[transition-state theory on HSE06-D3(BJ)//r2SCAN+rVV10] α-cristobalite SiO2(101) with 4.9 Cl per nm², reaction Cl* + Hf(MeCp)2Me(OMe) → OMe* + Hf(MeCp)2MeCl (Hf(MeCp)2Me(OMe) = methoxo(methyl)bis(methylcyclopentadienyl)hafnium), 1.63 nm² cell, gas at 10 Pa (remark: r2SCAN+rVV10 missed its lab check on sticking probabilities; a higher saddle may lie on the way; an unconfirmed saddle; from a constrained structure, not a true saddle): Arrhenius E_a of the reaction from the adsorbed state at 250 °C = 0.95 eV, common logarithm of the forward reaction rate coefficient (per second, from the adsorbed state) at 250 °C = 1.0, log10(k_rev/s⁻¹) at 250 °C = -3.3, decadic logarithm of the reaction probability per incident molecule at 250 °C = -11.1
[transition-state theory on rev-vdW-DF2//r2SCAN+rVV10] amorphous HfO2 with 6.7 OH per nm², reaction Hf(NMe2)4 → HfC8H24N4(H)* (in which the surface's O-H bond parts, with what it took from the surface in brackets; Hf(NMe2)4 = tetrakis(dimethylamido)hafnium) at a full inhibitor layer of 1-hexyne (bound by BuCCH + OH* → C6H9* + H2O; 5.0 per nm²), 1.19 nm² cell, gas at 10 Pa (remark: not checked against measurements; a higher saddle may lie on the way; a product has no bond to the surface, and might desorb; an unconfirmed saddle; one patch of a glass that a learned potential made; the inhibitors move aside, over an unknown barrier; the product can fall back, so it assumes a further step that takes 1 s; with estimated vibrations): log10 of the net rate per site in s⁻¹ at 150 °C, ignoring competing reactions = -48.6, log10 of the net rate per site in s⁻¹ at 250 °C, ignoring competing reactions = -43.3, log10 of the net rate per site in s⁻¹ at 350 °C, ignoring competing reactions = -39.7
[transition-state theory on r2SCAN+rVV10] clean W(110), reaction C6H6N* + NH3 → aniline + NH2* at a full inhibitor layer of aniline (bound by aniline → C6H6N* + ½ H2; 2.7 per nm²), 1.48 nm² surface unit cell, gas-phase pressure of 10 Pa (remark: this method missed its lab check on layers' densities and losses; includes a rearrangement of the surface; the loss may only thin the layer): log10 of the net rate per site in s⁻¹ at 150 °C, ignoring competing reactions = -13.1, log10 of the net rate per site in s⁻¹ at 250 °C, ignoring competing reactions = -9.2, log10 of the net rate per site in s⁻¹ at 350 °C, ignoring competing reactions = -6.5, log10 of the net rate per site in s⁻¹ at 450 °C, ignoring competing reactions = -4.6
[optB88-vdW//r2SCAN+rVV10] clean TiN(100), reaction [C2H5S]* + Ru(tmm)(CO)3 → [C2H5S]Ru(tmm)(CO)2* + CO (Ru(tmm)(CO)3 = tricarbonyl(trimethylenemethane)ruthenium) at a full inhibitor layer of diethyl disulfide (bound by Et2S2 → 2 C2H5S*; 2.8 per nm²), cell footprint 1.78 nm² (remark: not checked against measurements; a higher saddle may lie on the way; from a constrained structure, not a true saddle; its electronic state is in doubt): E_a from the adsorbed state = 2.58 eV
[transition-state theory on rev-vdW-DF2//r2SCAN+rVV10] clean Ru(0001), reaction [C8H20NSi]* + Ru(EtCp)2 → EtCp* + [C8H20NSi]Ru(EtCp)* (Ru(EtCp)2 = bis(ethylcyclopentadienyl)ruthenium) at a full inhibitor layer of (tert-butyl)(dimethylamino)dimethylsilane (bound by SiMe2(tBu)(NMe2) → SiC8H20N* + ½ H2; 1.9 per nm²), 1.57 nm² surface unit cell, gas-phase pressure of 10 Pa (remark: not checked against measurements; from a constrained structure, not a true saddle; with estimated vibrations): common logarithm of the forward reaction rate coefficient (per second, from the adsorbed state) at 250 °C = -43.0